First-principles data

r2SCANh run on Ni5MnTi2O12 in P1 finished: calculated VBM–CBM gap = 1.99 eV
r2SCAN+rVV10 run on CsTl3Sn4S6(11-20) surface in R3, No. 146 finished: surface energy γ = 0.22 J m⁻²
r2SCAN run on Ti4CN3 in Pm-3m finished: volumetric mass density = 5.30 g/cc, E_hull (compound itself excluded from the hull) = 5 meV per atom, cohesive energy of the solid = 6.82 eV atom⁻¹, density of states at the Fermi energy = 0.36 per eV per atom
BSE on r2SCAN run on CuPt-ordered GaAs0.5P0.5 finished: X-ray linear dichroism (XLD) at the phosphorus K edge = 0.05 Mb, Bethe-Salpeter exciton binding energy Eb of the first P 1s absorption peak = -0.5 eV
r2SCAN run on MgAl2GeN4(230) surface in Pmn2_1, No. 31 finished: surface energy γ = 2.14 J m⁻²
r2SCAN run on Zn2CoMn9N12 in P-3m1 finished: formation energy = -0.40 eV atom⁻¹
r2SCAN run on NaScSi in P4/nmm, No. 129 finished: calculated smallest direct band-gap energy Eg,dir = 0.72 eV
r2SCANh run on Ga4Al2P4S3 in Imm2, No. 44 finished: calculated VBM–CBM gap = 2.69 eV